With WC, we obtain for a neutral Cs vacancy in Cs2SnHgBr6 (R-3) (30-atom cell) a theoretical gap between filled and empty levels of 0.000 eV. Calculations on the Rb2ZrCl4Br2 (010) surface (C2/m) (7.2 Å film) with r2SCAN yield an electron affinity of 3.58 eV. Calculations on intermetallic Ru3Pt2Ag (Cm) with PBEsol yield a lowest optical phonon at the zone centre (negative if imaginary) of 72.07 cm⁻¹. Calculations on InSb (indium antimonide) (P4/nmm) with r2SCAN (remark: doubtful: it relaxed to a cell whose proportions differ from the given one's by over 8%) yield a density of states within about 0.4 eV of the Fermi level of 0.334 states/eV per atom. Calculations on ZnPbSi (zinc lead silicide) (F-43m) with r2SCAN yield a density of 7.054 g/cm³, a mean distance to the nearest neighbour of 2.843 Å, a mean distance from Zn to its 4 nearest neighbours of 2.843 Å and a mean distance from Pb to its 4 nearest neighbours of 2.843 Å. Calculations on the intermetallic NbW (100) surface (P4/nmm) (11.3 Å film) with PBEsol yield a work function of 4.64 eV. With BEEF-vdW, we obtain for a neutral vacancy on the Se sublattice (site 1 of 2) in Sc6SiAs2Se3 (C2/m) (36-atom cell) a density of states within about 0.4 eV of the Fermi level of 0.392 states/eV per atom. Calculations on a (010)-oriented surface of K2Li3Br5 (potassium lithium bromide) (C2/m) (8.4 Å film) with HSE06 yield an electron affinity of 1.70 eV. Calculations on CuZn2BSe4 (C2) with GW (G₀W₀@r2SCAN) yield a theoretical band gap of 1.88 eV. With HISS, we obtain for the (10-10) surface of LaScCu4 (P6/mmm) (7.3 Å film) a density of states within about 0.2 eV of the Fermi level of 0.572 states/eV per atom. Calculations on a neutral vacancy on the Pt sublattice (site 2 of 4) in intermetallic Nb2CrPt9 (P4/mmm) (24-atom cell) with r2SCAN+rVV10 yield a density of states within about 0.4 eV of the Fermi level of 0.543 states/eV per atom, a spin polarisation near the Fermi level of 30.73 %, a net spin moment of the cell of 8.311 μB and a largest spin moment on one atom of 3.670 μB. Calculations on a (11-20)-oriented surface of KLi2LuSb2 (potassium lithium lutetium antimonide) (P-3m1) (9.2 Å film) with rMS-RPBEl yield an electron affinity of 2.32 eV. With r2SCAN+rVV10, we obtain for NaLiReI6 (sodium lithium rhenium iodide) (P312) (remark: not the ground state) a hole mass (harmonic mean over directions) of 1.301 m_e, a largest spin moment on one atom of 2.321 μB and an energy of mixing from Li2ReI6 and Na2ReI6 in the P-31m structure of 4.019 meV/atom. With BEEF-vdW, we obtain for the (11-20) surface of Ti2CAs (R-3m) (9.5 Å film) a density of states within about 0.2 eV of the Fermi level of 0.524 states/eV per atom. With r2SCAN, we obtain for a (11-20)-oriented surface of TlNiGaF6 (thallium nickel gallium fluoride) (P312) (5.2 Å film) an ionization potential of 6.23 eV. With BEEF-vdW, we obtain for Ti2PdSi2 (titanium palladium silicide) (C2/m) a density of states within about 0.4 eV of the Fermi level of 0.634 states/eV per atom. With HISS, we obtain for a (100)-oriented surface of Ag2S3 (silver sulfide) (Fdd2) (6.0 Å film) an electron affinity of 4.43 eV. Calculations on the intermetallic Ru5Rh (10-10) surface (R32) (8.1 Å film) with HISS yield a work function of 4.32 eV. With r2SCAN+D3(BJ)-ATM, we obtain for a (110)-oriented surface of BaAs3 (barium arsenide) (P21/c) (9.9 Å film) a work function of 3.41 eV. With optB88-vdW, we obtain for a Pd-for-Mo substitution (6-fold site) in Mo3B2 (molybdenum boride) (P4/mbm) (1 in 18) a density of states within about 0.4 eV of the Fermi level of 0.510 states/eV per atom. With PBEsol, we obtain for a (11-20)-oriented surface of Ti6GaC (titanium gallium carbide) (R-3) (7.7 Å film) a work function of 3.61 eV. With r2SCAN+D3(BJ), we obtain for a neutral B interstitial in Sb2Se (P-3m1) (36-atom cell) a theoretical gap between filled and empty levels of 0.000 eV. Calculations on TaCoNi (I4mm) with r2SCAN yield a magnetic moment of 0.21 μB/atom. Calculations on Mg2Cd2HgSeTe4 (C2) with PBEsol yield a volume of 32.5 Å³/atom.